{"compound": "SnPb2S3", "space_group": "Immm", "system": "under biaxial strain of +3% in the (001) plane", "method": "PBEsol", "energy difference ΔE with respect to the unstrained lattice [meV per atom]": 13.92, "half-trace of the in-plane stress tensor (compression negative) [GPa]": 2.898}
{"compound": "Ba2TiSnO6", "space_group": "Fm-3m", "system": "under biaxial strain of +0.8% in the (001) plane", "method": "PBEsol", "energy difference ΔE with respect to the unstrained lattice [meV per atom]": 1.520, "half-trace of the in-plane stress tensor (compression negative) [GPa]": 2.526}
{"compound": "NaSrIn3P4", "space_group": "P-43m", "system": "under biaxial strain of +2% in the (001) plane", "method": "r2SCAN", "energy difference ΔE with respect to the unstrained lattice [meV per atom]": 4.795, "half-trace of the in-plane stress tensor (compression negative) [GPa]": 1.374}
{"compound": "InGa3O6", "space_group": "Cm", "system": "under biaxial strain of +4.5% in the (010) plane, other dimensions fixed", "method": "MACE-MPA-0 (machine-learned potential)", "energy difference ΔE with respect to the unstrained lattice [meV per atom]": 42.37, "half-trace of the in-plane stress tensor (compression negative) [GPa]": 11.47}
{"compound": "Zr2Se3S3", "system": "2D sheet, isotropic in-plane strain of +1%", "method": "PET-MAD-S 1.6 (machine-learned potential)", "energy difference ΔE with respect to the unstrained lattice [meV per atom]": 1.611, "mean in-plane 2D stress (positive = tensile) [N/m]": 1.013}
{"compound": "SiO2", "space_group": "C2/c", "system": "uniaxial strain ∥ [010]: -3%", "method": "PBEsol", "energy difference ΔE with respect to the unstrained lattice [meV per atom]": 2.047, "applied uniaxial stress (σ > 0 for tension) [GPa]": -0.968}
{"compound": "Hf2Ti3CN4", "space_group": "R3m", "system": "under biaxial strain of -3% in the (0001) plane, other dimensions fixed", "method": "MACE-MPA-0 (machine-learned potential)", "energy difference ΔE with respect to the unstrained lattice [meV per atom]": 41.43, "half-trace of the in-plane stress tensor (compression negative) [GPa]": -22.34}
{"compound": "SrCaTi2O6", "space_group": "Cmcm", "system": "under biaxial strain of +1% in the (001) plane", "method": "PBE", "energy difference ΔE with respect to the unstrained lattice [meV per atom]": 2.149, "half-trace of the in-plane stress tensor (compression negative) [GPa]": 3.135}
{"compound": "ScGaN2", "space_group": "R-3m", "system": "+1% biaxial strain in the (0001) plane", "method": "LDA", "energy difference ΔE with respect to the unstrained lattice [meV per atom]": 3.345, "half-trace of the in-plane stress tensor (compression negative) [GPa]": 5.200}
{"compound": "WZ AlAs", "system": "under biaxial strain of +3% in the (0001) plane, other dimensions fixed", "method": "GFN1-xTB (tight binding)", "energy difference ΔE with respect to the unstrained lattice [meV per atom]": 17.76, "half-trace of the in-plane stress tensor (compression negative) [GPa]": 4.046}
{"compound": "CsAu", "space_group": "Pm-3m", "system": "uniaxially strained by -2.25% along [111], zero transverse strain", "method": "PET-OMAD-S (machine-learned potential)", "energy difference ΔE with respect to the unstrained lattice [meV per atom]": 1.834, "applied uniaxial stress (σ > 0 for tension) [GPa]": -0.755}
{"compound": "3C-SiC", "space_group": "F-43m", "system": "applied [001]–[110] shear of +2.4%", "method": "PET-OMat-S+D3(BJ) (machine-learned potential)", "energy difference ΔE with respect to the unstrained lattice [meV per atom]": 4.311, "τ_shear [GPa]": 5.719}
{"compound": "NiFe", "space_group": "R-3m", "system": "under biaxial strain of +0.8% in the (0001) plane", "method": "MACE-MPA-0 (machine-learned potential)", "energy difference ΔE with respect to the unstrained lattice [meV per atom]": 1.453, "half-trace of the in-plane stress tensor (compression negative) [GPa]": 2.511}
{"compound": "TiWCP", "space_group": "R3m", "system": "under biaxial strain of +2.4% in the (10-10) plane", "method": "PET-MAD-S 1.6 (machine-learned potential)", "energy difference ΔE with respect to the unstrained lattice [meV per atom]": 16.73, "half-trace of the in-plane stress tensor (compression negative) [GPa]": 8.411}
{"compound": "NiW", "space_group": "Pmm2", "system": "-1.5% biaxial strain in the (001) plane", "method": "PET-OMat-S (machine-learned potential)", "energy difference ΔE with respect to the unstrained lattice [meV per atom]": 6.426, "half-trace of the in-plane stress tensor (compression negative) [GPa]": -5.117}
{"compound": "rutile TiO2", "space_group": "P42/mnm", "system": "uniaxial strain ∥ [001]: -0.75%", "method": "GFN1-xTB (tight binding)", "energy difference ΔE with respect to the unstrained lattice [meV per atom]": 0.420, "applied uniaxial stress (σ > 0 for tension) [GPa]": -1.924}
{"compound": "Si-III", "system": "under biaxial strain of -2% in the (001) plane", "method": "PBE", "energy difference ΔE with respect to the unstrained lattice [meV per atom]": 8.388, "half-trace of the in-plane stress tensor (compression negative) [GPa]": -3.707}
{"compound": "PtFeNi6", "space_group": "Fm-3m", "system": "+0.75% biaxial strain in the (001) plane", "method": "PET-OMat-S (machine-learned potential)", "energy difference ΔE with respect to the unstrained lattice [meV per atom]": 0.972, "half-trace of the in-plane stress tensor (compression negative) [GPa]": 1.764}
{"compound": "RuNbO4", "space_group": "Cmmm", "system": "+1.2% uniaxial strain along [100]", "method": "MACE-MPA-0 (machine-learned potential)", "energy difference ΔE with respect to the unstrained lattice [meV per atom]": 1.325, "applied uniaxial stress (σ > 0 for tension) [GPa]": 3.003}
{"compound": "CdHgS2", "space_group": "P-4m2", "system": "uniaxial strain ∥ [110]: -1%", "method": "MACE-MPA-0 (machine-learned potential)", "energy difference ΔE with respect to the unstrained lattice [meV per atom]": 0.170, "applied uniaxial stress (σ > 0 for tension) [GPa]": -0.200}
{"compound": "TiTa", "space_group": "Cmmm", "system": "uniaxial strain ∥ [100]: -2.4%", "method": "PET-OMAD-S (machine-learned potential)", "energy difference ΔE with respect to the unstrained lattice [meV per atom]": 1.073, "applied uniaxial stress (σ > 0 for tension) [GPa]": -0.765}
{"compound": "GeSiAs2Cl2", "space_group": "C2", "system": "under biaxial strain of +2.25% in the (001) plane, other dimensions fixed", "method": "PBE+D3(BJ)", "energy difference ΔE with respect to the unstrained lattice [meV per atom]": 2.267, "half-trace of the in-plane stress tensor (compression negative) [GPa]": 0.530}
{"compound": "SnGe4Se5", "space_group": "Cm", "system": "-1% biaxial strain in the (001) plane", "method": "LDA", "energy difference ΔE with respect to the unstrained lattice [meV per atom]": 1.464, "half-trace of the in-plane stress tensor (compression negative) [GPa]": -1.050}
{"compound": "BaCdAsF", "space_group": "P4/nmm", "system": "+3% uniaxial strain along [001], other dimensions held", "method": "MACE-MPA-0 (machine-learned potential)", "energy difference ΔE with respect to the unstrained lattice [meV per atom]": 3.432, "applied uniaxial stress (σ > 0 for tension) [GPa]": 1.499}
{"compound": "4H-ZnS", "space_group": "P63mc", "system": "+3.6% biaxial strain in the (0001) plane, other dimensions held", "method": "Stillinger-Weber (force field)", "energy difference ΔE with respect to the unstrained lattice [meV per atom]": 24.84, "half-trace of the in-plane stress tensor (compression negative) [GPa]": 5.580}
{"compound": "GaAl5As6", "space_group": "Cm", "system": "uniaxially strained by +2% along [100], zero transverse strain", "method": "GFN1-xTB (tight binding)", "energy difference ΔE with respect to the unstrained lattice [meV per atom]": 3.003, "applied uniaxial stress (σ > 0 for tension) [GPa]": 2.146}
{"compound": "SnGeSe2", "space_group": "R-3m", "system": "uniaxial strain ∥ [11-20]: +2.4%", "method": "PBEsol", "energy difference ΔE with respect to the unstrained lattice [meV per atom]": 3.097, "applied uniaxial stress (σ > 0 for tension) [GPa]": 1.669}
{"compound": "SrTiO3", "space_group": "Amm2", "system": "uniaxial strain ∥ [001]: -1.5%", "method": "PBE", "energy difference ΔE with respect to the unstrained lattice [meV per atom]": 1.843, "applied uniaxial stress (σ > 0 for tension) [GPa]": -3.114}
{"compound": "Cu2ZnO4", "space_group": "I41/amd", "system": "under biaxial strain of -1.5% in the (100) plane", "method": "PBEsol", "energy difference ΔE with respect to the unstrained lattice [meV per atom]": 3.307, "half-trace of the in-plane stress tensor (compression negative) [GPa]": -2.925}
{"compound": "NiHgAl4", "space_group": "R-3m", "system": "under biaxial strain of -1% in the (0001) plane", "method": "MACE-MPA-0 (machine-learned potential)", "energy difference ΔE with respect to the unstrained lattice [meV per atom]": 1.663, "half-trace of the in-plane stress tensor (compression negative) [GPa]": -1.511}
{"compound": "Cu2InAlO4", "space_group": "C2/m", "system": "+1% biaxial strain in the (001) plane, other dimensions held", "method": "SevenNet-0 (machine-learned potential)", "energy difference ΔE with respect to the unstrained lattice [meV per atom]": 2.761, "half-trace of the in-plane stress tensor (compression negative) [GPa]": 3.538}
{"compound": "Mn3WP2As2", "space_group": "Pm", "system": "+3.6% biaxial strain in the (001) plane, other dimensions held", "method": "PET-OMat-S (machine-learned potential)", "energy difference ΔE with respect to the unstrained lattice [meV per atom]": 28.57, "half-trace of the in-plane stress tensor (compression negative) [GPa]": 8.061}